formula, symmetry, system, experimental value, method, remark, E_f [eV atom⁻¹]
tetragonal spinel Mn2TiO4, -, -, "formation enthalpy -1750 kJ/mol (tetragonal, 298 K)", r2SCAN+U, -, -2.59
Ti2In0.25Al0.75N, P63/mmc, substitutionally disordered alloy, -, r²SCAN, -, -1.26
LuBiSn2O7, Fd-3m, random alloy, -, r²SCAN, "The cell didn't keep the structure that is given, since the atoms of one kind of site moved 0.22 Å together, so its values are those of a distorted form", -2.21
HfTi2N2, Immm, -, -, r²SCAN, -, -1.68
Sr0.75Ba0.25Bi2Ta2O9, I4/mmm, substitutionally disordered alloy, -, r²SCAN, "The cell didn't keep the structure that is given, since the atoms of one kind of site moved 0.44 Å together, so its values are those of a distorted form", -2.59
Ti0.633Zr0.367S3, P21/m, substitutionally disordered alloy, -, r2SCAN+rVV10, -, -1.25
Cu0.75Ag0.25InTe2, I-42d, substitutionally disordered alloy, -, r2SCAN+rVV10, -, -0.33
orthorhombic Ti3O3N2, Cmcm, -, -, r²SCAN, -, -2.60
Co2As, Amm2, -, "Co2As (phase not stated): formation enthalpy -13.5 kcal/mol, or -0.195 eV/atom (298 K)", r²SCAN, -, 0.00
filled skutterudite YRu4P12, -, -, -, r²SCAN, -, -0.72
Fe0.75Mn0.25Si, P213, substitutionally disordered alloy, -, r²SCAN, -, -0.29
tetragonal Mn3Pt, P-4m2, -, -, r²SCAN, -, -0.47